DFT results

## cubic Cu7Nb (space group Fm-3m)
DFT (PBEsol) results
elastic stiffness c44: 87.40 GPa
largest atomic spin magnetic moment: 0.832 Bohr magnetons
Poisson's ratio from the Hill-averaged bulk and shear moduli: 0.338
polycrystalline longitudinal sound velocity: 5.143 km/s
transverse acoustic velocity v_T in polycrystalline form: 2.546 km/s
θ_D from the mean sound velocity: 367.4 K

## monoclinic Au3CuRe (space group C2/c), -1% biaxial strain in the (100) plane
DFT (PBEsol) results
net magnetic moment μ: 0.24 μB per atom

## LiAlSe2 (space group I4/mcm)
DFT (PBEsol) results
E_f: -0.96 eV atom⁻¹

## tetragonal HfMn2Ni9 (space group P4/mmm)
DFT (PBEsol) results
density of electronic states g(E) within roughly 0.4 eV on either side of the Fermi level: 0.952 states/eV per atom
spin polarization near the Fermi level: 16.34 %
G_H: 97.42 GPa
Young's modulus (Voigt–Reuss–Hill average): 251.4 GPa
elastic stiffness c11: 285.8 GPa
elastic stiffness c12: 150.1 GPa

## trigonal Al4CoNi (space group P3m1)
DFT-LDA results
spin polarization near the Fermi level: -6.93 %
largest atomic spin magnetic moment: 0.573 Bohr magnetons

## triclinic ordered RuAsTe0.5Se0.5 (space group P-1), at 2 GPa
r²SCAN0 results
calculated minimum vertical band gap: 2.657 eV

## trigonal CGaMoTi (space group P-3m1)
r²SCAN+rVV10 results
cell volume per atom: 13.3 Å3/atom

## Ti5Ta (space group Amm2)
DFT-LDA results
remark: doubtful: it includes the strain energy of another functional's geometry
E_f: 0.09 eV atom⁻¹

## tetragonal CoPt2W (space group I4/mmm), spins alternating (001) planes
r2SCAN meta-GGA results
density of electronic states g(E) within roughly 0.4 eV on either side of the Fermi level: 0.846 states/eV per atom
largest atomic spin magnetic moment: 1.458 Bohr magnetons

## trigonal BaCa2CuO8Si2 (space group P-3m1)
revTPSS results
cell volume per atom: 12.5 Å3/atom

## GaVO4 (space group Pnc2)
DFT (PBEsol) results
cell volume per atom: 9.8 Å3/atom

## triclinic C6H2B2Cl2S4 (space group P-1), at 2 GPa
HSE06+D3 results
remark: doubtful
directionally averaged hole effective mass (harmonic mean): 2.059 m₀

## orthorhombic ordered Sc3Cu2Al0.5In0.5 (space group Pmmm)
PET-OMat-S (machine-learned potential) results
cell volume per atom: 18.5 Å3/atom

## monoclinic ordered Nb0.3Ta0.7 (space group C2/m)
DFT (PBEsol) results
calculated energy gap: 0.00 eV

## tetragonal Al3CuIn2Se8 (space group P-4)
DFT (PBEsol) results
remark: without LO-TO splitting
ω_max(Γ): 387 cm⁻¹

## CsCl-type CoSi (space group Pm-3m), -1.6% uniaxial strain along [001]
SevenNet-l3i5 (machine-learned potential) results
energy difference ΔE with respect to the unstrained lattice: -0.462 meV/atom
σ_uniaxial (tensile > 0): 0.738 GPa

## In3NP2 (space group P3m1)
revTPSS results
cell volume per atom: 22.3 Å3/atom

## monoclinic InLaMgSe2Te (space group Pm)
PET-OMAD-S (machine-learned potential) results
wavenumber of the lowest-lying optical phonon at the Brillouin zone centre (negative if imaginary): 24.70 cm⁻¹

## tetragonal O4SeZn (space group I4_1/a)
LAK results
calculated energy gap: 3.10 eV

## Mo3Co3Ru (space group R3m), at 8 GPa
MACE-MPA-0 (machine-learned potential) results
cell volume per atom: 13.1 Å3/atom

## cubic Au2CuGa (space group Fm-3m), on the lattice of Au2CuSn
r2SCAN meta-GGA results
density of electronic states g(E) within roughly 0.2 eV on either side of the Fermi level: 0.326 states/eV per atom
Fermi velocity averaged over the Fermi surface: 10.79 10⁵ m/s

## monoclinic PSnTe3 (space group P2_1/m)
WC results
density of electronic states g(E) within roughly 0.4 eV on either side of the Fermi level: 0.379 states/eV per atom

## tetragonal As4La2MnRu3 (space group P-4m2), on the lattice of La2MnCo3As4
DFT (PBEsol) results
net magnetic moment μ: 0.20 μB per atom

## cubic Ni3Ru (space group Pm-3m), on the lattice of RuPd3
WC results
net magnetic moment μ: 1.12 μB per atom